Computed values

## Ca(SH)2 (calcium sulfhydrate) in P-3m1
r2SCAN meta-GGA results
formation energy per atom: -1.04 eV atom⁻¹

## LaNi2Al5 in Immm
r2SCAN meta-GGA results
formation energy per atom: -0.64 eV atom⁻¹

## La1 Si5 in C2/m
r2SCAN meta-GGA results
formation energy per atom: -0.16 eV atom⁻¹

## Cr1 Rh4 in I4/m
r2SCAN meta-GGA results
formation energy per atom: -0.09 eV atom⁻¹

## C3 Cr2 Nb2 in C2/m
r2SCAN meta-GGA results
formation energy per atom: -0.38 eV atom⁻¹

## Fe13 Si2 in P-1
r2SCAN meta-GGA results
formation energy per atom: -0.12 eV atom⁻¹

## Cd2 Hg1 Se1 Te2 in Cmc21
r2SCAN+rVV10 results
formation energy per atom: -0.44 eV atom⁻¹

## Al2 Be1 N4 Si1 in Pmn21
HSE06 hybrid DFT results
formation energy per atom: -1.39 eV atom⁻¹